DFT (r2SCAN) gives tetragonal BaIrZn2Ge (#123) a DOS at the Fermi level of 0.54 per eV per atom. DFT (r2SCAN) gives orthorhombic TiRuRhPt (#47) a heat of formation of -0.66 eV/atom.